DFT results

| Formula | Case | Method | Effective coordination number of Sc | Mean bond distance of Sc to its bonded neighbours [angstrom] | Effective coordination number of Zr | Mean bond distance of Zr to its bonded neighbours [angstrom] | Effective coordination number of O | Mean bond distance of O to its bonded neighbours [angstrom] |
|---|---|---|---|---|---|---|---|---|
| vacancy-compensated Sc-doped Pca2₁ ZrO2, Sc on 6.25% of cation sites and vacancies on 1.56% of O sites | (001) film, biaxial strain ε = +1%, one quasi-random cation arrangement in a Zr30Sc2O63 cell | r²SCAN+rVV10 | 6.1 | 2.145 | 6.6 | 2.149 | 3.4 | 2.148 |